{"compound": "orthorhombic Ta3N5", "system": "S(N) center, 8f Wyckoff site, 3 Ta neighbours at a mean 2.01 Å, elemental reservoirs", "method": "rev-vdW-DF2 with HSE06 band edges", "remark": "not converged with the cell's size; not checked against measurements", "formation energy with the Fermi level at midgap [eV]": 0.69, "favored charge state for the Fermi level at the gap center [e]": 1}
{"compound": "zinc-blende GeSi", "system": "La(Si) center, chemical potentials referenced to the elemental phases", "method": "DFT-HSE06", "remark": "a hybrid suits this metal reservoir poorly; not checked against measurements", "formation energy with the Fermi level at midgap [eV]": 2.08, "favored charge state for the Fermi level at the gap center [e]": -1, "defect formation energy ΔH_D,q (q = -1, E_F = E_V) [eV]": 2.63}
{"compound": "MgO", "space_group": "Fm-3m, #225", "system": "Co(i) center, chemical potentials referenced to the elemental phases", "method": "DFT-HSE06", "remark": "a lower state may be missing; a hybrid suits this metal reservoir poorly; not checked against measurements", "formation energy with the Fermi level at midgap [eV]": 6.91, "favored charge state for the Fermi level at the gap center [e]": 1, "defect formation energy ΔH_D,q (q = +3, E_F = E_V) [eV]": 0.58, "defect formation energy ΔH_D,q (q = +2, E_F = E_V) [eV]": 0.99, "defect formation energy ΔH_D,q (q = +1, E_F = E_V) [eV]": 3.64, "defect formation energy ΔH_D,q (q = 0, E_F = E_V) [eV]": 8.67}
{"compound": "In3AlAs4", "space_group": "P-43m, #215", "system": "Zr(In) center, ordered compound, μ_i set to the pure elements", "method": "r2SCAN+rVV10 with HSE06 band edges", "remark": "not checked against measurements", "formation energy with the Fermi level at midgap [eV]": -0.38, "favored charge state for the Fermi level at the gap center [e]": 1}